DFT results

Q: What does HSE06 give for a (112̄0)-oriented surface of α-GeTe (R3m) (top layer half a plane of GeTe, then GeTe, from the bulk band edges)?
A: The valence band maximum below the vacuum level is 4.64 eV.

Q: What does r2SCAN+rVV10 give for the (01-120) surface of Cd5Te4S (R3m) (ending in Cd5Te4S over Cd5Te4S, from the bulk band edges)?
A: The valence band maximum below the vacuum level is 5.40 eV.

Q: What does r²SCAN give for the (20-1) surface of BaCu2F8 (C2) (ending in F over F and Cu, from the bulk band edges)?
A: The valence band maximum below the vacuum level is 8.84 eV.

Q: What does r2SCAN+rVV10 give for a (101̄2)-oriented surface of trigonal Rb₃Sb₂Br₉ (P3̄m1) (top layer half a plane of Br, then Sb, from the bulk band edges)?
A: The valence band maximum below the vacuum level is 5.88 eV.

Task: estimate the r²SCAN result for a (201)-oriented surface of triclinic ZnGa₂SeS₃ (P1) (top layer ZnGa₂SeS₃, then ZnGa₂SeS₃, from the bulk band edges).
Answer: valence band maximum below the vacuum level 6.60 eV

Task: estimate the HSE06 result for a (101̄1)-oriented surface of rhombohedral Sr₆CaZr(BO₃)₆ (R3̄) (top layer Sr, then 2 O, from the bulk band edges).
Answer: valence band maximum below the vacuum level 5.66 eV

Q: What does r²SCAN give for a (101)-oriented surface of tetragonal RbAlF₄ (P4/mbm) (top layer half a plane of F, then half a plane of F, RbAl, 2 F, 2 F and RbAl, from the bulk band edges)?
A: The valence band maximum below the vacuum level is 9.06 eV.

Q: What does r2SCAN+U give for the (001) surface of Mg2FeTeO6 (P1) (ending in Fe over 3 O, from the bulk band edges)?
A: The valence band maximum below the vacuum level is 5.23 eV.

Task: estimate the r2SCAN+rVV10 result for the (010) surface of Ga2Te3 (Cc) (ending in GaTe2 over Te, from the bulk band edges).
Answer: valence band maximum below the vacuum level 4.98 eV

Task: estimate the r2SCAN+rVV10 result for the (001) surface of BaYAgSe3 (P21/m) (ending in Se over YSe, from the bulk band edges).
Answer: valence band maximum below the vacuum level 5.19 eV

Task: estimate the r2SCAN+rVV10 result for a (101)-oriented surface of tetragonal Ga₂GeTe (I4̄2d) (top layer half a plane of Te, then Ga, from the bulk band edges).
Answer: valence band maximum below the vacuum level 5.09 eV

Q: What does r²SCAN give for a (210)-oriented surface of cubic CoSbS (P2₁3) (top layer Co, then Sb₂S₂, from the bulk band edges)?
A: The valence band maximum below the vacuum level is 5.14 eV.

Task: estimate the r²SCAN result for the (10-10) surface of CuAuGa2O4 (P-6m2) (ending in CuO2 over 2 Ga, from the bulk band edges).
Answer: valence band maximum below the vacuum level 5.12 eV

Task: estimate the HSE06 result for a (001)-oriented surface of triclinic C₄H₁₄F₂N₂O₁₀P₂U₂ (P1̄) (top layer H (out of NHF), then NF (out of NHF) and H, from the bulk band edges).
Answer: valence band maximum below the vacuum level 7.27 eV

Q: What does HSE06 give for a (0001)-oriented surface of trigonal Li₂CeP₂ (P3̄m1) (top layer Li, then P, from the bulk band edges)?
A: The valence band maximum below the vacuum level is 3.95 eV.

Q: What does r2SCAN+U give for a (101̄1)-oriented surface of rhombohedral Sr₃CaMnO₆ (R3̄c) (top layer Sr, then O, from the bulk band edges)?
A: The valence band maximum below the vacuum level is 4.64 eV.

Q: What does r²SCAN give for a (110)-oriented surface of cubic MgSc₂O₄ (Fd3̄m) (top layer half a plane of O, then half a plane of Sc, half a plane of O and MgScO₂, from the bulk band edges)?
A: The valence band maximum below the vacuum level is 6.63 eV.

Task: estimate the r²SCAN result for a (100)-oriented surface of tetragonal MgCuAs (P4/nmm) (top layer half a plane of MgCuAs, then MgCuAs, from the bulk band edges).
Answer: valence band maximum below the vacuum level 3.92 eV

Task: estimate the HSE06 result for a (010)-oriented surface of orthorhombic Bi₂O₂S (Pnnm) (top layer half a plane of S, then Bi, from the bulk band edges).
Answer: valence band maximum below the vacuum level 5.96 eV

Q: What does r²SCAN give for the (010) surface of Sr6Mg7H26 (C2/m) (ending in half a plane of Mg2H16 over Sr6Mg5H10, from the bulk band edges)?
A: The valence band maximum below the vacuum level is 5.56 eV.

Q: What does HSE06 give for a (112̄0)-oriented surface of trigonal Mg₄CdS₅ (P3m1) (top layer Mg₄CdS₅, then Mg₄CdS₅, from the bulk band edges)?
A: The valence band maximum below the vacuum level is 6.60 eV.

Task: estimate the r2SCAN+rVV10 result for the (001) surface of NbS2Cl2 (C2/m) (ending in S over 2 Cl, S and 2 Nb, from the bulk band edges).
Answer: valence band maximum below the vacuum level 5.74 eV

Task: estimate the HSE06 result for the (10-1) surface of RbNaTiO3 (C2/c) (ending in O over RbNaTiO, from the bulk band edges).
Answer: valence band maximum below the vacuum level 6.16 eV

Task: estimate the HSE06 result for a (111)-oriented surface of monoclinic Ba₂Nb₆O₁₅(TeO₃)₂ (C2/m) (top layer O, then O, Te, O, Ba and O, from the bulk band edges).
Answer: valence band maximum below the vacuum level 8.06 eV

Task: estimate the r2SCAN+rVV10 result for the (10-14) surface of MgZnTeSe (R3m) (ending in Zn over TeSe, from the bulk band edges).
Answer: valence band maximum below the vacuum level 5.35 eV

Q: What does HSE06 give for a (101)-oriented surface of tetragonal LaAgOS (P4/nmm) (top layer La, then AgO, from the bulk band edges)?
A: The valence band maximum below the vacuum level is 3.98 eV.

Task: estimate the HSE06 result for the (001) surface of MgZn7O8 (Cm) (ending in Zn2O2 over Zn2O2 and Zn2O2, from the bulk band edges).
Answer: valence band maximum below the vacuum level 7.14 eV

Task: estimate the HSE06 result for a (101̄2)-oriented surface of hexagonal LiTaO₂ (P6₃/mmc) (top layer O, then Ta, from the bulk band edges).
Answer: valence band maximum below the vacuum level 4.66 eV

Q: What does HSE06 give for a (100)-oriented surface of orthorhombic SrSmCuS₃ (Pnma) (top layer S, then Sm and S, from the bulk band edges) (remark: 4f levels left out)?
A: The valence band maximum below the vacuum level is 5.85 eV.

Task: estimate the HSE06 result for a (100)-oriented surface of triclinic TeO₂ (P1̄) (top layer TeO, then O, from the bulk band edges).
Answer: valence band maximum below the vacuum level 6.30 eV

Task: estimate the HSE06 result for the (20-1) surface of alpha-Ga4GeO8 (C2/m) (ending in O over Ga, from the bulk band edges).
Answer: valence band maximum below the vacuum level 10.10 eV

Q: What does HSE06 give for the (0001) surface of SrCrTeO6 (P312) (ending in half a plane of Sr over 3 O, from the bulk band edges)?
A: The valence band maximum below the vacuum level is 5.08 eV.